Relaxed structures from a DFT study of a Si vacancy near the interface of nitrided SiO2 on Si(110)

They can include metastable forms and reference structures, such as a clean host or a free molecule. Learned potentials proposed many of the starting structures, and made any amorphous part.

A periodic cell (H8N16O136Si309, charge +2), relaxed in HSE06:
469
Lattice="10.8886 11.5491 0 -10.8886 11.5491 0 -0.726 -0.4287 31.4864" pbc="T T T"
Si 1.339 7.779 0.542
Si 1.333 19.325 0.54
Si 2.539 5.648 0.693
Si 2.542 17.199 0.691
Si -2.924 5.514 0.945
Si -4.208 7.492 0.942
Si 6.674 7.493 0.938
Si -8.073 9.533 0.892
Si 2.817 9.54 0.892
Si -4.346 11.325 0.937
Si 6.543 11.329 0.935
Si -3.15 13.314 0.874
Si 7.743 13.316 0.874
Si -2.929 17.063 0.944
Si 7.964 9.447 1.049
Si -9.634 11.347 0.994
Si 1.257 11.354 0.994
Si 1.084 3.865 1.096
Si -2.919 9.445 1.051
Si -8.537 13.44 1.07
Si 2.353 13.447 1.07
Si 1.082 15.419 1.092
Si -4.385 15.245 1.174
Si 6.507 15.246 1.176
Si -0.101 7.615 2.606
Si -0.103 19.165 2.606
Si -1.569 1.777 2.701
Si 3.835 5.712 2.749
Si -1.572 13.329 2.697
Si 3.834 17.262 2.741
Si -1.531 5.717 2.824
Si -1.534 17.265 2.818
Si -0.285 3.752 2.938
Si -5.584 7.539 2.859
Si 5.298 7.543 2.856
Si -6.925 9.472 2.906
Si -1.517 9.495 2.916
Si 3.965 9.481 2.908
Si -5.667 11.422 2.881
Si -0.158 11.423 2.884
Si 5.222 11.434 2.88
Si 10.729 11.418 2.885
Si -7.097 13.316 2.946
Si 3.793 13.325 2.945
Si -0.287 15.3 2.934
Si -1.523 21.042 2.914
Si -5.79 15.284 2.99
Si 5.105 15.29 2.992
Si 1.136 19.136 4.65
Si -2.908 5.683 4.749
Si 2.476 5.672 4.695
Si 1.138 7.593 4.658
Si -2.912 13.356 4.672
Si 7.985 13.365 4.678
Si -2.91 17.232 4.747
Si 2.489 17.221 4.684
Si 1.151 3.722 4.795
Si -4.271 7.578 4.795
Si 6.619 7.579 4.783
Si -8.379 9.487 4.753
Si -2.904 9.491 4.808
Si 2.505 9.5 4.752
Si 7.973 9.501 4.805
Si -9.744 11.411 4.826
Si -4.256 11.434 4.761
Si 1.147 11.431 4.825
Si 6.631 11.443 4.761
Si -4.272 15.294 4.771
Si 1.148 15.277 4.787
Si 6.616 15.295 4.783
Si -8.404 13.333 4.865
Si 2.491 13.347 4.866
Si -1.565 1.809 6.645
Si 3.896 5.658 6.635
Si -0.208 7.575 6.618
Si -1.58 13.375 6.633
Si 3.869 17.207 6.618
Si -0.206 19.135 6.619
Si -0.2 3.75 6.699
Si -1.567 5.66 6.689
Si -5.658 7.579 6.683
Si 5.227 7.595 6.669
Si -7.014 9.503 6.672
Si -1.567 9.507 6.737
Si 3.874 9.518 6.667
Si -5.638 11.42 6.679
Si -0.229 11.435 6.72
Si 5.25 11.436 6.681
Si 10.657 11.417 6.722
Si -6.992 13.348 6.728
Si 3.896 13.364 6.735
Si -5.64 15.277 6.681
Si -0.203 15.285 6.697
Si 5.253 15.294 6.695
Si -1.556 17.209 6.669
Si -1.588 21.036 6.73
Si 2.449 5.665 8.488
Si 1.168 3.71 8.639
Si -2.933 5.663 8.609
Si 6.572 7.54 8.591
Si -4.303 7.581 8.607
Si 1.151 7.614 8.591
Si -8.374 9.507 8.59
Si -2.939 9.501 8.64
Si 2.51 9.531 8.58
Si -9.741 11.421 8.621
Si -4.297 11.433 8.617
Si 6.59 11.425 8.619
Si 1.148 11.454 8.621
Si -8.366 13.338 8.632
Si -2.939 13.355 8.582
Si 2.527 13.362 8.644
Si 7.954 13.357 8.571
Si -4.293 15.323 8.587
Si 1.165 15.285 8.601
Si 6.598 15.286 8.611
Si -2.901 17.214 8.605
Si 2.52 17.21 8.554
Si 1.156 19.131 8.555
Si 7.936 9.498 8.657
Si -1.574 1.795 10.496
Si -0.223 3.73 10.516
Si -1.574 5.663 10.532
Si -5.663 7.589 10.515
Si -0.222 7.593 10.51
Si 5.255 7.629 10.521
Si -7.026 9.515 10.516
Si 3.834 9.496 10.518
Si -11.098 11.428 10.536
Si -0.208 11.438 10.536
Si -1.564 13.37 10.495
Si -5.59 15.203 10.523
Si -0.191 15.284 10.512
Si 5.231 15.282 10.516
Si -1.547 17.212 10.532
Si 3.867 17.21 10.485
Si -0.189 19.137 10.504
Si -1.577 9.523 10.556
Si -5.643 11.433 10.554
Si 5.244 11.419 10.556
Si 3.876 13.348 10.568
Si -7.043 13.362 10.569
Si -1.569 21.046 10.554
Si 1.179 3.716 12.395
Si -2.946 5.67 12.449
Si 2.499 5.672 12.44
Si -4.3 7.597 12.427
Si 1.165 7.61 12.411
Si 6.588 7.565 12.443
Si -8.365 9.514 12.447
Si -2.941 13.344 12.397
Si 7.947 13.35 12.407
Si -4.284 15.31 12.444
Si 1.162 15.279 12.429
Si 6.597 15.276 12.417
Si 2.516 17.215 12.409
Si 1.155 19.139 12.443
Si -2.931 9.511 12.482
Si 2.518 9.535 12.458
Si 7.957 9.514 12.473
Si -9.74 11.422 12.455
Si -4.298 11.437 12.49
Si 6.592 11.428 12.49
Si 1.149 11.451 12.456
Si -8.366 13.332 12.508
Si 2.528 13.352 12.496
Si -2.91 17.222 12.455
Si -1.597 1.784 14.325
Si -0.262 3.736 14.28
Si 3.962 5.667 14.268
Si -1.611 13.344 14.341
Si -5.664 15.248 14.325
Si -0.267 15.271 14.288
Si 5.222 15.266 14.311
Si 3.915 17.213 14.296
Si -1.583 5.669 14.371
Si -5.635 7.609 14.351
Si -0.205 7.583 14.373
Si 5.26 7.629 14.364
Si -6.98 9.54 14.352
Si -1.559 9.522 14.399
Si 3.909 9.556 14.357
Si -11.113 11.431 14.357
Si -0.224 11.441 14.357
Si -7.009 13.318 14.444
Si 3.88 13.335 14.438
Si -1.57 17.218 14.393
Si -0.205 19.145 14.378
Si -1.571 21.059 14.412
Si -5.596 11.425 14.47
Si 5.293 11.441 14.47
Si 1.122 3.734 16.13
Si 2.486 5.631 16.104
Si 1.113 15.286 16.145
Si 2.492 17.177 16.139
Si -4.204 7.637 16.221
Si 1.278 7.619 16.195
Si 6.693 7.64 16.231
Si -8.349 9.575 16.246
Si 2.534 9.585 16.243
Si -4.297 15.248 16.205
Si 6.585 15.25 16.195
Si 1.273 19.164 16.209
Si -2.976 5.649 16.287
Si -9.822 11.413 16.319
Si 1.067 11.43 16.32
Si -2.945 13.341 16.282
Si -8.477 13.354 16.303
Si 2.416 13.365 16.305
Si 7.951 13.353 16.27
Si -2.973 17.198 16.295
Si -2.808 9.515 16.409
Si 8.075 9.528 16.418
Si -4.273 11.383 16.469
Si 6.616 11.394 16.469
Si 3.932 5.643 17.932
Si -5.676 7.569 17.995
Si 5.208 7.578 17.991
Si 3.923 17.191 17.952
Si -0.165 3.785 18.058
Si -1.45 5.718 18.058
Si 0.011 7.513 18.135
Si -5.673 15.258 18.076
Si -0.169 15.332 18.071
Si 5.223 15.266 18.08
Si -1.452 17.266 18.071
Si 0.008 19.064 18.144
Si -1.567 1.885 18.165
Si -7.103 9.388 18.23
Si 3.783 9.398 18.226
Si -7.154 13.328 18.233
Si 3.736 13.338 18.237
Si -1.573 13.433 18.177
Si -0.269 -0.055 18.305
Si -5.813 11.45 18.34
Si -0.268 11.497 18.307
Si 5.076 11.462 18.34
Si -1.4 9.39 18.368
Si -1.405 20.938 18.376
O 0.922 3.98 19.287
O 0.921 15.53 19.298
O -4.576 15.565 19.293
O 6.322 15.569 19.298
H -2.438 1.965 19.369
O 3.198 5.828 19.39
O -8.144 8.909 19.424
O 2.74 8.916 19.416
H -2.449 13.498 19.379
O 3.199 17.378 19.413
O -4.967 7.478 19.466
O 5.915 7.479 19.461
O -10.185 11.808 19.585
O 0.705 11.811 19.587
O -1.817 5.941 19.67
N 0.654 7.102 19.742
O -2.262 9.037 19.726
O -1.822 17.493 19.681
O -2.27 20.594 19.734
N 0.652 18.651 19.751
O -5.276 11.956 19.862
O 5.612 11.956 19.865
N -7.74 12.959 19.882
N 3.149 12.964 19.887
Si 1.851 8.084 20.517
Si 1.854 19.628 20.524
Si -9.242 12.606 20.622
Si 1.647 12.609 20.625
Si -0.609 6.35 20.715
Si -0.611 17.901 20.724
Si -6.287 12.841 20.829
Si 4.603 12.844 20.832
Si 1.033 3.926 20.913
Si 1.034 15.477 20.923
Si -4.906 15.592 20.891
Si 5.988 15.594 20.894
Si 3.437 5.692 20.994
Si -4.981 7.144 21.042
Si 5.904 7.143 21.038
Si 3.44 17.239 21.014
O -5.957 14.401 21.085
O 4.937 14.403 21.087
O 0.891 2.353 21.26
N -5.706 5.555 21.306
Si -2.353 8.474 21.255
O 0.891 13.903 21.268
N -5.711 17.104 21.294
Si -2.358 20.024 21.26
O 2.498 4.441 21.413
O 1.105 9.247 21.368
O 2.497 15.989 21.43
O 1.108 20.795 21.372
O -3.467 7.331 21.49
O -3.471 18.878 21.486
N -0.234 4.898 21.583
N -0.236 16.448 21.589
O -3.571 3.563 21.693
N 2.829 7.175 21.656
O -1.059 7.586 21.669
O -3.577 15.111 21.689
N 2.829 18.724 21.671
O -1.063 19.139 21.677
O -5.744 8.303 21.878
O 5.142 8.302 21.875
O -8.903 11.667 21.874
O 1.986 11.665 21.875
O -2.604 9.785 22.137
O 8.276 9.782 22.147
O -6.228 12.22 22.308
O 4.663 12.224 22.311
O -2.65 12.47 22.316
O 8.239 12.47 22.321
Si -9.183 10.225 22.505
Si 1.703 10.223 22.503
Si -3.089 2.437 22.784
Si -7.083 8.135 22.769
Si 3.803 8.131 22.763
Si -3.093 13.985 22.781
O 3.076 9.546 23.022
O -7.808 9.551 23.026
Si -2.847 11.036 23.107
Si 8.04 11.037 23.114
Si -0.89 4.524 23.153
Si -0.895 16.072 23.156
O -1.721 3.121 23.341
O -1.728 14.67 23.341
O -1.913 5.676 23.636
O -1.918 17.223 23.64
O -10.216 10.416 23.693
O 0.67 10.411 23.692
O -4.353 11.054 23.711
O 6.535 11.059 23.72
Si -5.379 12.313 23.687
Si 5.511 12.318 23.69
O -4.415 13.661 23.723
O 6.477 13.665 23.726
O 0.464 4.486 24.05
O 0.459 16.03 24.054
O -6.663 7.581 24.232
O 4.221 7.573 24.226
O -1.831 10.851 24.337
O 9.059 10.853 24.341
O -4.152 6.838 24.525
O -4.154 18.391 24.524
Si -0.345 10.605 24.902
O -6.466 12.219 24.891
O 4.421 12.226 24.893
Si -0.343 22.157 24.903
Si -2.741 6.151 24.951
Si -2.744 17.705 24.953
Si -5.573 6.989 25.281
Si 5.313 6.989 25.278
Si 0.91 5.169 25.438
O 0.779 6.802 25.421
Si 0.908 16.718 25.438
O 0.777 18.351 25.419
O -6.11 5.543 25.698
O 4.781 5.543 25.7
O -1.854 7.276 25.693
O -1.856 18.832 25.689
O 0.039 0.384 25.754
O 2.374 4.614 25.849
H -3.019 5.007 25.828
O -0.223 9.285 25.835
O 0.037 11.93 25.753
O 2.371 16.162 25.848
H -3.023 16.566 25.835
O -0.219 20.836 25.835
Si -0.381 7.707 26.159
Si -0.382 19.259 26.157
O -5.895 10.138 26.326
O 4.99 10.14 26.323
Si -6.746 11.485 26.309
Si 4.142 11.49 26.31
O -0.249 4.721 26.477
O -0.252 16.273 26.479
Si 3.808 4.695 26.631
Si 3.805 16.244 26.629
O -5.355 7.746 26.707
O 5.528 7.75 26.703
O -8.265 11.047 26.72
O 2.622 11.053 26.721
O -6.237 14.874 26.857
O 4.651 14.874 26.855
Si -0.436 0.777 27.246
Si -0.439 12.326 27.244
Si -5.271 9.174 27.446
Si 5.615 9.178 27.442
O -1.922 11.679 27.4
O 8.969 11.681 27.401
O -0.456 2.355 27.511
O -6.182 12.395 27.506
O 4.709 12.395 27.509
O -0.46 13.904 27.506
O -3.749 9.656 27.691
O 7.138 9.659 27.687
O -0.278 7.46 27.757
O -0.281 19.01 27.754
Si -0.203 3.906 27.852
Si -0.207 15.455 27.851
O 3.539 5.334 28.099
Si -8.985 10.72 28.15
Si 1.902 10.723 28.149
Si -6.044 13.868 28.109
Si 4.846 13.87 28.109
O 3.534 16.883 28.097
O -10.269 11.676 28.295
O 0.617 11.678 28.295
O -9.395 9.179 28.419
O 1.494 9.182 28.419
Si -2.689 10.649 28.377
Si 8.199 10.651 28.375
O 1.242 4.153 28.511
O 1.237 15.699 28.512
O -1.305 4.519 28.865
O -6.094 9.201 28.871
O 4.793 9.205 28.869
O -1.313 16.067 28.862
Si 0.688 7.878 28.974
O -4.689 13.837 28.994
O 6.202 13.841 28.994
Si 0.684 19.425 28.973
O -1.555 21.273 29.05
Si 2.295 5.21 29.136
O -1.552 9.724 29.05
O -7.248 14.271 29.091
O 3.643 14.273 29.092
Si 2.292 16.757 29.134
O 1.736 6.703 29.282
O 1.73 18.249 29.281
O -7.927 11.04 29.352
O 2.96 11.043 29.353
O -3.445 11.543 29.49
O 7.442 11.545 29.488
O -2.29 2.385 29.837
O -2.292 13.932 29.839
Si -3.638 13.072 29.986
Si 7.252 13.074 29.985
Si -6.897 9.988 30.054
Si 3.993 9.993 30.053
Si -1.77 3.849 30.255
Si -1.774 15.399 30.253
N -0.106 8.026 30.517
H -8.175 12.527 30.525
H 2.714 12.531 30.525
N -0.111 19.574 30.515
Si -1.218 9.338 30.573
Si -7.46 14.656 30.641
Si 3.433 14.66 30.642
Si -1.222 20.885 30.572
N 2.635 4.647 30.726
N 2.637 16.198 30.723
O -2.83 4.805 31.015
O -5.909 10.847 30.997
O 4.981 10.854 30.994
O -2.837 16.352 31.013
O -7.775 9.054 31.059
O 3.116 9.059 31.06
O -0.512 3.562 31.203
H -5.807 7.107 31.222
H 5.072 7.108 31.221
N -8.258 13.279 31.203
N 2.634 13.282 31.203
O -0.513 15.118 31.198
O -2.6 8.928 31.277
O -0.567 10.656 31.271
O -6.02 14.907 31.308
O 4.872 14.911 31.309
O -2.605 20.475 31.275
O -0.571 22.201 31.273

A periodic cell (H8N16O136Si309, charge +1, net moment 1 μB), relaxed in HSE06:
469
Lattice="10.8886 11.5491 0 -10.8886 11.5491 0 -0.726 -0.4287 31.4864" pbc="T T T"
Si 1.329 19.325 0.548
Si 1.34 7.779 0.56
Si 2.537 5.648 0.726
Si 2.54 17.199 0.697
Si -4.203 7.491 0.949
Si -8.075 9.533 0.897
Si 2.821 9.54 0.903
Si -4.345 11.322 0.947
Si 6.543 11.327 0.942
Si -3.153 13.314 0.884
Si 7.744 13.316 0.881
Si -2.919 5.512 0.955
Si 6.671 7.489 0.956
Si -9.636 11.346 1.004
Si 1.259 11.355 1.006
Si -2.927 17.062 0.952
Si 1.084 3.862 1.11
Si -2.914 9.444 1.064
Si 7.963 9.445 1.059
Si -8.534 13.438 1.083
Si 2.357 13.447 1.078
Si 1.081 15.417 1.099
Si -4.385 15.248 1.188
Si 6.508 15.247 1.181
Si -0.09 7.609 2.63
Si -0.107 19.166 2.613
Si -1.566 1.781 2.712
Si -1.575 13.329 2.71
Si 3.836 17.261 2.744
Si -1.528 5.716 2.833
Si 3.823 5.712 2.817
Si -1.537 17.265 2.829
Si -5.581 7.539 2.863
Si 5.297 7.537 2.879
Si -6.923 9.472 2.91
Si -1.509 9.491 2.928
Si 3.966 9.476 2.92
Si -5.665 11.422 2.89
Si -0.157 11.423 2.896
Si 5.223 11.43 2.887
Si 10.727 11.417 2.894
Si -0.288 15.3 2.94
Si -1.53 21.04 2.926
Si -0.276 3.755 2.958
Si -7.091 13.32 2.956
Si 3.796 13.324 2.952
Si -5.788 15.29 3.005
Si 5.108 15.289 2.997
Si 1.145 7.583 4.687
Si -2.921 13.362 4.686
Si 7.986 13.362 4.687
Si 2.49 17.222 4.686
Si 1.138 19.138 4.653
Si 1.155 3.733 4.822
Si -2.904 5.683 4.759
Si 2.499 5.674 4.817
Si -4.268 7.578 4.799
Si 6.601 7.57 4.816
Si -8.378 9.491 4.755
Si -2.896 9.489 4.822
Si 2.51 9.491 4.768
Si 7.965 9.493 4.821
Si -9.734 11.421 4.828
Si -4.252 11.431 4.769
Si 1.153 11.425 4.833
Si 6.63 11.441 4.769
Si -4.285 15.303 4.797
Si 1.151 15.276 4.79
Si 6.619 15.294 4.788
Si -2.914 17.234 4.759
Si -8.399 13.345 4.873
Si 2.493 13.344 4.872
Si -1.567 13.369 6.631
Si 3.87 17.206 6.618
Si -0.205 19.141 6.619
Si -1.56 1.818 6.651
Si -0.195 3.75 6.724
Si -1.562 5.66 6.694
Si -5.658 7.58 6.684
Si -0.185 7.565 6.656
Si 5.223 7.577 6.721
Si -7.013 9.504 6.673
Si -1.553 9.494 6.748
Si 3.874 9.505 6.687
Si -5.642 11.426 6.681
Si -0.22 11.427 6.728
Si 5.246 11.425 6.688
Si 10.667 11.428 6.718
Si -6.993 13.355 6.741
Si 3.899 13.359 6.739
Si -5.659 15.297 6.711
Si -0.2 15.287 6.7
Si 5.253 15.292 6.697
Si -1.553 17.212 6.676
Si -1.572 21.053 6.729
Si 3.853 5.664 6.849
Si -2.933 5.663 8.61
Si -4.302 7.58 8.605
Si 1.167 7.576 8.626
Si 6.6 7.586 8.616
Si -8.375 9.511 8.588
Si -2.943 9.502 8.637
Si 2.515 9.508 8.605
Si 7.962 9.511 8.646
Si -9.737 11.429 8.621
Si -4.297 11.432 8.613
Si 1.161 11.438 8.625
Si 6.592 11.425 8.62
Si -2.92 13.341 8.581
Si -8.381 13.355 8.633
Si 2.531 13.356 8.648
Si 7.944 13.352 8.565
Si -4.256 15.321 8.57
Si 1.172 15.28 8.6
Si 6.599 15.288 8.611
Si -2.897 17.238 8.612
Si 2.521 17.21 8.553
Si 1.159 19.133 8.554
Si 1.157 3.737 8.66
Si 2.52 5.644 8.921
Si -1.598 1.781 10.493
Si -0.256 3.699 10.512
Si -1.573 5.661 10.531
Si -5.662 7.587 10.514
Si -0.244 7.611 10.506
Si 5.258 7.603 10.521
Si -7.028 9.507 10.515
Si 3.878 9.502 10.516
Si -11.095 11.434 10.534
Si -0.202 11.432 10.535
Si -1.548 13.365 10.492
Si -5.48 15.044 10.518
Si -0.184 15.286 10.51
Si 5.232 15.289 10.515
Si -1.537 17.214 10.53
Si 3.868 17.212 10.483
Si -0.186 19.144 10.503
Si -1.592 9.533 10.555
Si -5.637 11.415 10.553
Si 5.241 11.428 10.555
Si -7.054 13.33 10.568
Si 3.886 13.356 10.567
Si -1.557 21.058 10.554
Si 2.536 5.648 12.037
Si 1.163 3.738 12.367
Si -2.946 5.67 12.446
Si -4.299 7.596 12.425
Si 1.175 7.577 12.372
Si 6.615 7.612 12.413
Si -8.367 9.518 12.445
Si 2.522 9.514 12.429
Si 1.16 11.436 12.449
Si -2.924 13.333 12.392
Si 7.939 13.346 12.41
Si 1.167 15.275 12.427
Si 6.598 15.279 12.415
Si -2.906 17.248 12.445
Si 2.516 17.215 12.406
Si 1.157 19.141 12.44
Si -2.934 9.512 12.483
Si 7.981 9.527 12.48
Si -9.737 11.43 12.452
Si -4.296 11.436 12.492
Si 6.595 11.429 12.488
Si -8.381 13.348 12.504
Si 2.531 13.346 12.49
Si -4.251 15.311 12.455
Si 3.905 5.671 14.059
Si -1.591 1.793 14.317
Si -0.254 3.738 14.258
Si -5.636 7.61 14.346
Si -0.184 7.571 14.339
Si 5.249 7.606 14.302
Si -6.979 9.542 14.348
Si 3.908 9.542 14.332
Si -0.218 11.434 14.348
Si -1.601 13.339 14.337
Si -5.687 15.273 14.289
Si -0.265 15.274 14.282
Si 5.221 15.264 14.306
Si 3.916 17.212 14.293
Si -1.579 5.669 14.364
Si -1.544 9.509 14.387
Si -11.103 11.442 14.359
Si -7.007 13.328 14.427
Si 3.881 13.329 14.432
Si -1.569 17.222 14.384
Si -0.205 19.151 14.374
Si -1.556 21.075 14.412
Si -5.601 11.432 14.464
Si 5.287 11.43 14.459
Si 2.522 5.634 15.996
Si 1.133 3.753 16.105
Si 1.115 15.285 16.139
Si 2.491 17.178 16.134
Si -4.203 7.638 16.214
Si 1.285 7.605 16.172
Si 6.672 7.632 16.189
Si -8.348 9.579 16.241
Si 2.535 9.576 16.221
Si 6.585 15.249 16.188
Si -4.312 15.262 16.172
Si 1.274 19.166 16.203
Si -2.976 5.649 16.276
Si -9.81 11.426 16.314
Si 1.072 11.425 16.31
Si -8.473 13.369 16.29
Si -2.956 13.351 16.262
Si 2.417 13.363 16.297
Si 7.95 13.351 16.257
Si -2.977 17.203 16.282
Si -2.802 9.515 16.394
Si 8.063 9.521 16.4
Si -4.27 11.383 16.458
Si 6.612 11.393 16.458
Si 3.936 5.646 17.876
Si 3.924 17.191 17.945
Si -0.159 3.793 18.03
Si -1.453 5.718 18.046
Si -5.676 7.571 17.986
Si 5.207 7.58 17.962
Si -1.56 1.892 18.145
Si 0.015 7.506 18.113
Si -5.673 15.261 18.052
Si -0.174 15.334 18.06
Si 5.221 15.265 18.072
Si -1.456 17.269 18.06
Si 0.004 19.067 18.134
Si -7.102 9.39 18.222
Si 3.779 9.399 18.204
Si -7.151 13.331 18.219
Si 3.734 13.336 18.23
Si -1.58 13.435 18.158
Si -0.267 -0.052 18.29
Si -5.811 11.451 18.329
Si -0.269 11.498 18.291
Si 5.075 11.46 18.33
Si -1.394 9.387 18.35
Si -1.413 20.94 18.358
O 0.912 3.981 19.275
O 3.192 5.826 19.338
O 0.913 15.531 19.294
O -4.573 15.558 19.27
O 6.318 15.566 19.294
H -2.42 1.98 19.358
O 5.921 7.484 19.432
O -8.142 8.914 19.422
O 2.732 8.925 19.399
H -2.45 13.495 19.365
O 3.199 17.382 19.408
O -4.97 7.478 19.461
O -10.192 11.807 19.582
O 0.694 11.822 19.581
O -1.815 5.935 19.662
N 0.652 7.102 19.728
O -2.257 9.03 19.711
O -1.821 17.492 19.674
N 0.65 18.655 19.745
O -2.267 20.603 19.728
O -5.277 11.953 19.856
O 5.606 11.951 19.861
N -7.741 12.959 19.87
N 3.145 12.964 19.883
Si 1.848 8.088 20.495
Si 1.853 19.632 20.517
Si -9.243 12.607 20.61
Si 1.642 12.611 20.618
Si -0.607 6.35 20.703
Si -0.612 17.905 20.716
Si -6.288 12.841 20.818
Si 4.6 12.842 20.826
Si 1.032 3.928 20.896
Si 3.436 5.695 20.944
Si 1.031 15.479 20.917
Si -4.906 15.592 20.865
Si 5.985 15.593 20.889
Si -4.982 7.143 21.035
Si 5.906 7.144 21.006
Si 3.439 17.242 21.007
O -5.954 14.4 21.073
O 4.937 14.399 21.089
Si -2.351 8.473 21.239
Si -2.359 20.026 21.249
O 0.895 2.356 21.252
N -5.708 5.555 21.302
O 0.891 13.906 21.268
N -5.714 17.106 21.257
O 2.501 4.446 21.379
O 1.101 9.244 21.358
O 2.495 15.992 21.425
O 1.107 20.795 21.372
O -3.467 7.332 21.482
O -3.472 18.877 21.467
N -0.229 4.901 21.579
N 2.834 7.174 21.622
N -0.236 16.454 21.587
O -3.573 3.566 21.689
O -1.059 7.584 21.66
O -3.579 15.116 21.674
N 2.829 18.726 21.666
O -1.067 19.14 21.671
O -5.742 8.302 21.876
O 5.146 8.301 21.852
O -8.903 11.669 21.865
O 1.973 11.665 21.871
O -2.604 9.786 22.119
O 8.271 9.779 22.144
O -6.231 12.224 22.301
O 4.659 12.222 22.308
O -2.651 12.475 22.302
O 8.238 12.472 22.315
Si -9.181 10.229 22.498
Si 1.703 10.218 22.492
Si 3.806 8.125 22.735
Si -3.09 2.439 22.777
Si -7.083 8.137 22.763
Si -3.096 13.989 22.765
O 3.08 9.54 22.999
O -7.806 9.554 23.019
Si -0.888 4.527 23.147
Si -2.845 11.039 23.09
Si 8.039 11.038 23.107
Si -0.897 16.076 23.15
O -1.721 3.124 23.335
O -1.732 14.674 23.331
O -1.911 5.679 23.635
O -1.92 17.226 23.637
O -10.208 10.422 23.692
O 0.683 10.396 23.696
O -4.35 11.057 23.698
O 6.535 11.061 23.717
Si -5.379 12.314 23.676
Si 5.509 12.319 23.685
O -4.416 13.663 23.711
O 6.476 13.666 23.721
O 0.461 4.487 24.055
O 0.452 16.031 24.056
O -6.663 7.584 24.228
O 4.222 7.569 24.202
O -1.824 10.852 24.317
O 9.063 10.856 24.332
O -4.154 6.836 24.527
O -4.159 18.387 24.52
Si -2.744 6.144 24.949
Si -0.345 10.598 24.894
O -6.461 12.217 24.887
O 4.421 12.229 24.891
Si -2.748 17.705 24.95
Si -0.341 22.159 24.898
Si -5.576 6.992 25.279
Si 5.305 6.993 25.268
Si 0.905 5.165 25.445
O 0.772 6.798 25.43
Si 0.902 16.717 25.44
O 0.77 18.35 25.422
O -6.118 5.549 25.699
O 4.766 5.553 25.702
O -1.861 7.261 25.707
O 0.034 11.922 25.749
O -1.862 18.833 25.687
O 0.039 0.384 25.754
H -3.026 4.993 25.815
O -0.239 9.279 25.832
O 2.367 16.162 25.848
H -3.024 16.564 25.831
O -0.223 20.836 25.828
O 2.369 4.613 25.861
Si -0.389 7.703 26.168
Si -0.388 19.261 26.157
O -5.875 10.152 26.335
O 4.999 10.151 26.323
Si -6.741 11.489 26.309
Si 4.142 11.494 26.309
O -0.25 4.713 26.487
O -0.254 16.271 26.483
Si 3.802 4.705 26.642
Si 3.8 16.247 26.63
O -5.36 7.752 26.703
O 5.521 7.759 26.691
O -8.258 11.036 26.718
O 2.624 11.047 26.72
O -6.234 14.889 26.869
O 4.65 14.88 26.858
Si -0.433 0.773 27.249
Si -0.44 12.32 27.241
Si 5.616 9.181 27.441
O -1.921 11.671 27.4
O 8.972 11.677 27.403
O -0.447 2.35 27.521
Si -5.266 9.175 27.451
O -6.198 12.41 27.505
O 4.7 12.403 27.508
O -0.466 13.899 27.5
O -3.741 9.644 27.704
O 7.14 9.655 27.688
O -0.281 7.463 27.766
O -0.292 19.018 27.755
Si -0.198 3.902 27.865
Si -0.209 15.448 27.853
O 3.535 5.342 28.112
Si -8.979 10.712 28.148
Si -6.049 13.877 28.118
Si 4.844 13.876 28.112
O 3.527 16.885 28.098
Si 1.905 10.721 28.151
O -10.264 11.667 28.292
O 0.62 11.678 28.291
O -9.392 9.172 28.417
O 1.492 9.182 28.421
Si -2.685 10.646 28.385
Si 8.198 10.65 28.379
O 1.245 4.154 28.525
O 1.237 15.687 28.511
O -1.302 4.514 28.876
O -6.094 9.199 28.873
O 4.792 9.206 28.867
O -1.312 16.061 28.865
Si 0.685 7.88 28.985
O -4.693 13.834 29.001
O 6.201 13.842 28.993
Si 0.678 19.425 28.975
O -1.545 9.728 29.061
O -7.25 14.284 29.103
O 3.643 14.279 29.096
Si 2.285 16.751 29.137
O -1.558 21.274 29.057
Si 2.296 5.213 29.156
O 1.733 6.705 29.292
O 1.715 18.24 29.274
O -7.923 11.035 29.352
O 2.963 11.042 29.352
O -3.447 11.544 29.491
O 7.436 11.547 29.485
O -2.292 2.382 29.839
O -2.296 13.932 29.843
Si -3.642 13.071 29.996
Si 7.248 13.074 29.991
Si -6.896 9.983 30.06
Si 3.994 9.991 30.057
Si -1.768 3.843 30.266
Si -1.773 15.396 30.26
N -0.106 8.027 30.529
H -8.176 12.531 30.529
H 2.717 12.532 30.529
N -0.113 19.575 30.518
Si -1.215 9.341 30.586
Si 3.433 14.662 30.648
Si -1.224 20.886 30.581
N 2.635 4.653 30.749
Si -7.461 14.661 30.657
N 2.633 16.198 30.726
O -2.828 4.801 31.022
O -5.906 10.84 31.003
O 4.985 10.851 30.995
O -2.834 16.352 31.02
O -7.78 9.051 31.059
O 3.114 9.061 31.063
O -0.512 3.55 31.214
H -5.798 7.109 31.226
H 5.067 7.103 31.239
N -8.26 13.28 31.209
N 2.636 13.283 31.207
O -0.51 15.111 31.199
O -2.601 8.934 31.282
O -0.563 10.658 31.28
O -6.019 14.906 31.319
O 4.874 14.916 31.311
O -2.607 20.475 31.282
O -0.57 22.202 31.277
